Computed values

tetragonal Al2 Cr1 Fe5 in I4/mmm, #139 by PET-OMat-S (machine-learned potential) -> bulk modulus B0 164 GPa
Nb5Co2 in I4/mmm by MACE-MPA-0 (machine-learned potential) -> bulk modulus B0 204 GPa
Zr2PtNiGe2 in R3m by r²SCAN -> bulk modulus B0 152 GPa
WMoCr2C2 in Pm by HSE06 -> bulk modulus B0 327 GPa
SrY2Te4 in P2/m by PBEsol -> bulk modulus B0 33 GPa
rhombohedral Fe2 Sb3 in R-3c, #167 by PBEsol -> bulk modulus B0 118 GPa
tetragonal B5 C1 Sm1 in P4mm, #99 by SevenNet-l3i5 (machine-learned potential) -> bulk modulus B0 165 GPa
tetragonal Ba1 C6 Ta4 in P4/mmm, #123 by r²SCAN -> bulk modulus B0 176 GPa
tetragonal Au4 Mg3 Ta1 in P4/mmm, #123, in the unit cell of Mg3HfAu4 by MACE-MPA-0 (machine-learned potential) -> bulk modulus B0 74 GPa
cubic Cd1 Ni2 Sc1 in Fm-3m, #225 by LDA -> bulk modulus B0 161 GPa
InGa4AlP6 in Pmm2 by GFN1-xTB (tight binding) -> bulk modulus B0 72 GPa
K2HgSiSe4 in I-42m, on the lattice of K2HgGeSe4 by HSE06 -> bulk modulus B0 20 GPa
rhombohedral Rb1 S1 Sc1 Se1 in R3m, #160 by r²SCAN -> bulk modulus B0 48 GPa
hexagonal Mn1 P2 W1 in P63/mmc, #194 by PBEsol -> bulk modulus B0 210 GPa
orthorhombic B2 In2 Ru3 in Cmmm, #65 by r²SCAN -> bulk modulus B0 193 GPa
trigonal C1 Cr1 Ga1 Mo1 in P-3m1, #164 by PET-OMat-S (machine-learned potential) -> bulk modulus B0 162 GPa